DFT results

Ba3O5Sn in I4/mcm was studied in GGA-PBEsol (remark: doubtful), where its hole effective mass (harmonic mean over directions) equals 1.159 m_0.